Task: estimate the AM05 result for CdSn3S4 (P4/mmm).
Answer: formation energy -0.39 eV/atom

Task: estimate the PET-OMAD-S (machine-learned potential) result for LiMg₂ (C2/c).
Answer: formation energy -0.04 eV/atom

Q: What does PBEsol give for Zr₃HfCN₃ (Pm3̄m)?
A: The formation energy is -1.74 eV/atom.

Task: estimate the LDA result for OsTi₂ (P3̄m1) (remark: doubtful).
Answer: formation energy -0.52 eV/atom

Task: estimate the r2SCAN+SOC result for ZrTaC (P31m).
Answer: formation energy -0.62 eV/atom

Task: estimate the PBEsol result for Zn₃Fe₂ (P3̄m1).
Answer: formation energy 0.19 eV/atom

Task: estimate the PBEsol result for CdBa₂TeO₆ (Fm3̄m).
Answer: formation energy -2.05 eV/atom

Q: What does SevenNet-l3i5 (machine-learned potential) give for VNbCN (R-3m)?
A: The formation energy is -0.72 eV/atom.

Task: estimate the LDA result for Hg3Ga3S3Te2Se (P31m).
Answer: formation energy -0.31 eV/atom

Task: estimate the r2SCAN result for Al₂Ta (Cmmm).
Answer: formation energy -0.27 eV/atom

Q: What does SCAN give for TaSi₃CGe₃ (Pmm2)?
A: The formation energy is 0.29 eV/atom.

Q: What does OFR2 give for InCd₂AgSe₄ (I4̄2m)?
A: The formation energy is -0.56 eV/atom.

Task: estimate the PET-MAD-S 1.6 (machine-learned potential) result for ordered GaP₀.₈Sb₀.₂ (R3m).
Answer: formation energy -0.42 eV/atom

Task: estimate the LDA result for KAl2NbO6 (C2/m) (remark: doubtful: it includes the strain energy of another functional's geometry).
Answer: formation energy -2.92 eV/atom

Task: estimate the SCAN+rVV10 result for Ga₂CuAsSe₂ (I4̄m2) (remark: doubtful: it includes the strain energy of another functional's geometry).
Answer: formation energy -0.44 eV/atom

Q: What does r2SCAN give for BaLaCuO4 (I4mm)?
A: The formation energy is -2.41 eV/atom.

Q: What does r2SCAN give for Au₂KRbC₄ (I4/mmm)?
A: The formation energy is 0.07 eV/atom.

Task: estimate the r2SCAN-L result for AlTa₂HfC₄ (Pmmm) (remark: doubtful: it includes the strain energy of another functional's geometry).
Answer: formation energy -0.58 eV/atom

Q: What does BEEF-vdW give for Sc₄Sb₃Se (Pm3̄m)?
A: The formation energy is -1.06 eV/atom.

Q: What does N12 give for OsBeSi (I4mm)?
A: The formation energy is -0.62 eV/atom.

Task: estimate the PBEsol result for GaSrAs (P3m1).
Answer: formation energy -0.71 eV/atom

Task: estimate the r2SCAN result for Cu₂AgKBr₄ (I222).
Answer: formation energy -0.86 eV/atom

Q: What does PBEsol give for Sr₂LiPO (P4/mmm)?
A: The formation energy is -1.67 eV/atom.

Q: What does HSE06 give for ordered Sn₀.₅Si₀.₅O₂ (I4̄)?
A: The formation energy is -2.17 eV/atom.

Q: What does AM05 give for Cu2ZnCl4 (P-42m)?
A: The formation energy is -0.62 eV/atom.

Q: What does PET-MAD-S 1.6 (machine-learned potential) give for In₃B₄P₄As₃ (R3m)?
A: The formation energy is -0.09 eV/atom.

Q: What does HSE06 give for W₂NbTiN₄ (Pmm2) (remark: doubtful: it includes the strain energy of another functional's geometry)?
A: The formation energy is -0.84 eV/atom.

Q: What does HSE06 give for VTiC₂ (P6₃/mmc) (remark: doubtful: it includes the strain energy of another functional's geometry)?
A: The formation energy is -0.74 eV/atom.

Q: What does r2SCAN give for Lu₄PAsBiSb (P2/m)?
A: The formation energy is -1.37 eV/atom.

Task: estimate the r2SCAN result for SrMgAl2Ge2 (P-3m1).
Answer: formation energy -0.30 eV/atom

Task: estimate the MS-PBEl result for Co2WAl (P4/mmm).
Answer: formation energy -0.30 eV/atom

Task: estimate the r2SCAN result for Au2CdSiSeTe3 (Cm).
Answer: formation energy -0.18 eV/atom